[HISS] V6SnPb [Pm-3] (remark: doubtful: the cells may be in different spin or electronic states, so their differences needn't come from the stated change): near-Fermi-level density of states (DOS, window half-width ≈ 0.2 eV) = 0.589 states/eV per atom